Calculated properties

When Si: the Si(001) surface with 1 B, 1 Ge and 1 Si added, structure 22fe9d is calculated with PBEsol, the energy from the start is 0.88 eV. We ran PBEsol on HfO2: monoclinic HfO2 with 1 N and 1 Si added, and 1 O removed, in charge state +2, structure a77916 and found that its energy from the start is -1.18 eV.